Formula & Symmetry & Case & Method & Result \\
\hline
NbGaO4 & C2/m & +1.5% equibiaxial strain in (001), other strain components zero & r²SCAN & mean distance to the closest neighbouring atom 1.898 Å; distance from oxygen to the closest atom in its first coordination shell 1.800 Å; longest O bond length in the first coordination shell 2.202 Å \\
In2Al2N3P & Cm & +1.5% uniaxial strain along [001], other dimensions held & PET-OMat-S+D3(BJ) (machine-learned potential) & frequency of the lowest Γ-point optical mode (negative values denote imaginary frequencies) 85.17 cm-1 \\